O-site H (H_O) in a low-density amorphous InGaZnO4 model (5.24 g/cm³), mean value over the sites / HSE06 + transition-state theory with r²SCAN prefactors (remark: a learned potential made the glass; not checked against measurements) / log10 hopping rate [s⁻¹], easiest (lowest-Ea) H hop among metals, charge +1, 100 °C: -4.2 / log10 hopping rate [s⁻¹], easiest (lowest-Ea) H hop among metals, charge +1, 250 °C: 0.8 / log10 hopping rate [s⁻¹], easiest (lowest-Ea) H hop among metals, charge +1, 400 °C: 3.6